According to ωB97M-V//r2SCAN+rVV10, the reaction Al* + 3 F* + CH3OH(g) → Al vacancy + AlF2(OCH3)(g) + HF(g) at a top Al atom (originally bonded to 3 O and 3 F) on surface-fluorinated α-Al$_{2}$O$_{3}$(0001), 15.3 F nm⁻² (1.37 nm² surface cell) (remark: r2SCAN+rVV10 missed its lab check on which materials etch) has a net reaction energy per atom removed of 5.13 eV. According to HSE06-D3(BJ)//r2SCAN+rVV10, the reaction Zr* + 4 F* + 2 pyridine(g) → Zr vacancy + ZrF4(py)2(g) (py = pyridine) at a top Zr atom (originally bonded to 6 F) on ($\bar{1}$11) surface of β-ZrF$_{4}$ (1.80 nm² surface cell) (remark: not checked against measurements) has a net reaction energy per atom removed of 0.40 eV. According to RPBE//r2SCAN+rVV10, the reaction Hf* + 4 F* + HNMe2(g) → Hf vacancy + HfF3(NMe2)(g) + HF(g) at a top Hf atom (originally bonded to 6 F) on amorphous form of HfF$_{4}$ (1.39 nm² surface cell) (remark: r2SCAN+rVV10 missed its lab check on which materials etch; one site of one small amorphous model) has a net reaction energy per atom removed of 1.88 eV. At the HSE06-D3(BJ)//r2SCAN+rVV10 level, the reaction In* + 3 F* + 2 SiCl4(g) → In vacancy + InFCl2(g) + 2 SiFCl3(g) at a top In atom (originally bonded to 6 F) on InF3(01-12) (1.17 nm² cell) (remark: r2SCAN+rVV10 missed its lab check on which materials etch) shows a net reaction energy per atom removed of 2.57 eV. According to rev-vdW-DF2//r2SCAN+rVV10, the reaction Ni* + 2 Cl* + 2 SMe2(g) → Ni vacancy + NiCl2(SMe2)2(g) at a top Ni atom (originally bonded to 5 Cl) on NiCl2(10-14) (1.44 nm² cell) (remark: not checked against measurements; another spin state is close in energy) has a net reaction energy per atom removed of 0.74 eV. At the HSE06-D3(BJ)//r2SCAN+rVV10 level, the etch reaction AlF3(s) + 2 C2H6(g) → AlF(C2H5)2(g) + 2 HF(g) of AlF$_{3}$ bulk (R-3c) (remark: only r2SCAN+rVV10 has a lab check's verdict) shows a net reaction energy per atom removed of 6.88 eV. According to ωB97M-V//r2SCAN+rVV10, the etch reaction LaCl3(s) + Hacac(g) → LaCl2(acac)(g) + HCl(g) of LaCl$_{3}$ bulk (P63/m) (remark: only r2SCAN+rVV10 has a lab check's verdict) has a net reaction energy per atom removed of 3.06 eV. At the rev-vdW-DF2//r2SCAN+rVV10 level, the reaction Ga* + 3 Hacac(g) → Ga vacancy holding 3 H + Ga(acac)3(g) at a top Ga atom (originally bonded to 3 O) on unmodified β-Ga$_{2}$O$_{3}$(010) surface (1.37 nm² surface cell) (remark: r2SCAN+rVV10 missed its lab check on which materials etch; the surface is metastable, as it has a lower form) shows a net reaction energy per atom removed of -3.51 eV. At the HSE06-D3(BJ)//r2SCAN+rVV10 level, the reaction Zn* + 2 HCl(g) + 2 NMe3(g) → Zn vacancy holding 2 H + ZnCl2(NMe3)2(g) at a top Zn atom (originally bonded to 3 O) on clean w-ZnO(10$\bar{1}$0) (1.34 nm² surface cell) (remark: not checked against measurements) shows a net reaction energy per atom removed of -3.23 eV. At the HSE06-D3(BJ)//r2SCAN+rVV10 level, the reaction Zr* + 4 F* + 2 C2H6(g) → ZrF2(C2H5)2(g) + 2 HF(g) at the added Zr atom (originally bonded to 6 F) on β-ZrF$_{4}$(100) with one additional formula unit of ZrF$_{4}$ (1.54 nm² surface cell) (remark: r2SCAN+rVV10 missed its lab check on which materials etch) shows a net reaction energy per atom removed of 6.42 eV. According to rev-vdW-DF2//r2SCAN+rVV10, the etch reaction LaF3(s) + 3 CH3COOH(g) → La(CH3COO)3(g) + 3 HF(g) of bulk LaF3 (P-3c1) (remark: only r2SCAN+rVV10 has a lab check's verdict) has a net reaction energy per atom removed of 3.80 eV. According to ωB97M-V//r2SCAN+rVV10, the etch reaction CdF2(s) + 2 CH4(g) → Cd(CH3)2(g) + 2 HF(g) of CdF$_{2}$ bulk (Fm-3m) (remark: only r2SCAN+rVV10 has a lab check's verdict) has a net reaction energy per atom removed of 4.58 eV. At the rev-vdW-DF2//r2SCAN+rVV10 level, the reaction Zr* + 4 F* + 4 HNMe2(g) → Zr vacancy + Zr(NMe2)4(g) + 4 HF(g) at a top Zr atom (originally bonded to already come out onto the surface, 6.4 Å from its site, and has 6 F) on F-terminated m-ZrO$_{2}$($\bar{1}$11) (18.0 F nm⁻²) (rebuilt surface geometry, in-plane cell area 1.33 nm²) (remark: r2SCAN+rVV10 missed its lab check on which materials etch; the surface has many rebuilt forms, and lower ones may exist; the surface is metastable, as it has a lower form) shows a net reaction energy per atom removed of 6.72 eV. According to rev-vdW-DF2//r2SCAN+rVV10, the reaction Hf* + 4 F* + SiCl4(g) → Hf vacancy + HfF3Cl(g) + SiFCl3(g) at a top Hf atom (originally bonded to 5 F and 1 O) on amorphous HfO$_{2}$ with 6.7 F/nm² (1.19 nm² surface cell) (remark: r2SCAN+rVV10 missed its lab check on which materials etch; one patch of a glass that a learned potential made; the surface is metastable, as it has a lower form) has a net reaction energy per atom removed of 3.13 eV. According to rev-vdW-DF2//r2SCAN+rVV10, the reaction Cu* + 2 Cl* + pyridine(g) → Cu vacancy + CuCl2(py)(g) (py = pyridine) at a top Cu atom (originally bonded to 4 Cl) on CuCl$_{2}$(001) facet (1.67 nm² surface cell) (remark: not checked against measurements; a lower magnetic state may exist; its electronic state is in doubt) has a net reaction energy per atom removed of 1.57 eV. According to rev-vdW-DF2//r2SCAN+rVV10, the etch reaction MgCl2(s) + 2 HI(g) → MgI2(g) + 2 HCl(g) of MgCl$_{2}$ bulk (R-3m) (remark: only r2SCAN+rVV10 has a lab check's verdict) has a net reaction energy per atom removed of 2.33 eV. According to r2SCAN+rVV10, the reaction Ga* + 3 F* + 3 Hacac(g) → Ga vacancy + Ga(acac)3(g) + 3 HF(g) at a top Ga atom (originally bonded to 5 F) on GaF3(01-12) at its fivefold site (2.01 nm² cell) (remark: this method missed its lab check on which materials etch) has a net reaction energy per atom removed of 3.48 eV. At the RPBE//r2SCAN+rVV10 level, the etch reaction 1/2 Y2O3(s) + 3 Hhfac(g) → Y(hfac)3(g) + 1.5 H2O(g) of Y$_{2}$O$_{3}$ bulk (Ia-3) (remark: only r2SCAN+rVV10 has a lab check's verdict) shows a net reaction energy per atom removed of -1.07 eV. At the RPBE//r2SCAN+rVV10 level, the reaction Cu* + 2 Hhfac(g) → Cu(hfac)2(g) + H2(g) at the added Cu atom (originally bonded to 3 Cu) on (111) surface of copper with one adatom (1.37 nm² surface cell) (remark: not checked against measurements) shows a net reaction energy per atom removed of 0.28 eV. At the r2SCAN+rVV10 level, the etch reaction ZnCl2(s) + 2 N2H4(g) → ZnCl2(N2H4)2(g) of ZnCl$_{2}$ bulk (Pna21) shows a net reaction energy per atom removed of -0.55 eV. At the RPBE//r2SCAN+rVV10 level, the reaction In* + 3 F* + Al(CH3)3(g) → In vacancy + InF2(CH3)(g) + AlF(CH3)2(g) at a top In atom (originally bonded to 3 O and 3 F) on fluorinated (111) facet of bixbyite In$_{2}$O$_{3}$ carrying 3.4 F per square nanometre (1.78 nm² surface cell) (remark: r2SCAN+rVV10 missed its lab check on which materials etch) shows a net reaction energy per atom removed of 2.21 eV. According to rev-vdW-DF2//r2SCAN+rVV10, the reaction Zn* + 2 F* + H(Me2amd)(g) → Zn vacancy + ZnF(Me2amd)(g) + HF(g) (Me2amd = N,N'-dimethylacetamidinate) at a top Zn atom (originally bonded to 5 F) on ZnF$_{2}$(110) facet (1.65 nm² surface cell) (remark: r2SCAN+rVV10 missed its lab check on which materials etch) has a net reaction energy per atom removed of 3.02 eV. At the r2SCAN+rVV10 level, the etch reaction Rh(s) + Hhfac(g) → Rh(hfac)(g) + 0.5 H2(g) of bulk Rh (Fm-3m) (remark: a structure isn't fully relaxed; another spin state is close in energy) shows a net reaction energy per atom removed of 4.00 eV. At the HSE06-D3(BJ)//r2SCAN+rVV10 level, the reaction Sn* + 4 F* + 3 SiH4(g) → Sn vacancy + SnH3F(g) + 3 SiH3F(g) at a top Sn atom (originally bonded to 5 O and 1 F) on fluorinated (110)-oriented rutile SnO$_{2}$ with a surface fluorine concentration of 9.3 atoms nm⁻² (1.29 nm² surface cell) (remark: r2SCAN+rVV10 missed its lab check on which materials etch; sensitive to the slab's thickness) shows a net reaction energy per atom removed of 3.26 eV.